First-principles data

At the DFT (PBE) level, HoCo2B2 (I4/mmm) shows a shear modulus of 111 GPa and a Young's modulus E of 265 GPa.

According to r2SCAN meta-GGA, CsAgF2 (P4/mmm) has a shear modulus of 4 GPa and a Young's modulus E of 13 GPa.